## Co3FeMg2 (space group R-3m)
rev-vdW-DF2 results
near-Fermi-level density of states (DOS, window half-width ≈ 0.4 eV): 1.115 states/eV per atom
spin polarization near EF: -48.68 %
maximum site-projected spin moment: 2.315 μB

## Pt2Ni (space group I4/mmm), (100) surface, 8.1 Å film
optB86b-vdW results
remark: doubtful
work function: 5.3 eV

## MgLaAu2Zn2 (space group P-3m1), (10-10) surface, 15.5 Å film
TASK results
calculated Eg: 0.0 eV

## Hf3Sc2YN6 (space group C2/m)
GGA-PBEsol results
near-Fermi-level density of states (DOS, window half-width ≈ 0.4 eV): 0.233 states/eV per atom